Simulation summary

With r²SCAN, we obtain for Sn4C3Ge in Amm2 a volume of 19 Å³ per atom. With GGA-PBEsol, we obtain for anti-CdCl2-type cesium monoxide (-3.6% biaxial strain in the (0001) plane) (remark: doubtful) a static εr of 11. Calculations on Ta2W3CN4 in I4/mmm with r²SCAN (remark: doubtful: it includes the strain energy of another functional's geometry) yield a heat of formation of -0.4 eV per atom. Calculations on Cd2SeTe in P3m1 with Stillinger-Weber (force field) yield a polycrystalline shear modulus in the Voigt-Reuss-Hill approximation of 24.31 GPa, a Young's modulus E in the Hill approximation of 62.29 GPa and a total-energy difference E − E_P-4m2 of 6.38 meV per atom.